Computed values

4H-SiC with aluminum doping of 10^20.7 cm⁻³ for a growth temperature of 2200 °C and an anion share of 0.9 by VASP (PBEsol) → decimal logarithm of the hole number density per cubic centimetre 20.70, acceptor energy level 0.160 eV, supersaturation of the dopant 0.00860 eV
WS$_{2}$ doped to 10^20 cm⁻³ with tantalum and grown at 900 °C with the anion chemical potential a fraction 0.8 of the way from the anion-poor to the anion-rich limit by HSE06 defect energies in mass action → decimal logarithm of the hole number density per cubic centimetre 18.91, supersaturation of the dopant -0.529 eV